Simulation summary

PdPbS4 (No. 10) | optPBE-vdW | electronic density of states near the Fermi level (within about 0.2 eV): 0.348 states/eV per atom
TeAsI (No. 156) | sX-LDA | mean atomic volume: 30.0 Å³/atom
Hf2Pt2Co2ZnGa (P-4m2), at 1.5 GPa | PBEsol+DMFT | long-time d-shell moment in the paramagnet (maximum over sites): 0.914 μ_B | largest instantaneous d-electron local moment: 1.563 μ_B | quasiparticle mass renormalisation: 2.791
ordered Sn1.5Ge1.5Pb (No. 160) | PET-MAD-S 1.6 (machine-learned potential) | mean atomic volume: 32.3 Å³/atom
Ca5Au4Mg (No. 123) | r²SCAN (remark: doubtful) | unit-cell edge length c: 18.79 angstrom
Ta2MoS5Se (No. 8), +1.5% shear strain between [100] and [010] | LDA | electronic density of states near the Fermi level (within about 0.2 eV): 0.617 states/eV per atom
MoRu5 (No. 65), +2% biaxial strain in the (001) plane | r2SCAN-L | electronic density of states near the Fermi level (within about 0.2 eV): 1.118 states/eV per atom
Sc2Al3P3S3 (No. 25) | HSE | theoretical band gap: 2.72 eV